Computed values

Within DFT-r2SCAN, Nb2MoIr (space group P4/mmm) is found to have an abs(C_Q) for Mo of 2.81 MHz and a highest ν_NQR(Mo) of 0.843 MHz. Within r2SCAN+U, NaMnSi2O6 clinopyroxene is found to have an abs(C_Q) for Mn of 35.7 MHz, a highest ν_NQR(Mn) of 10.7 MHz, a main component V_zz of the EFG tensor at Si of -3.06 ×10²¹ V/m² and an asymmetry parameter η of the Si EFG tensor of 0.28.